Computed values

Crystal; System; Functional; Shortest Ta–Cl bond length [Å]; Largest tantalum–chlorine bond distance [Å]; d(Ta–O_oxo) [Å]; Tantalum–hydroxide bond length [Å]
[TaOCl₂(OH)₃]²⁻(aq); S = 0 state in a distorted octahedral environment; B3LYP-D4/C-PCM with no outer waters; 2.560; 2.796; 1.775; 2.000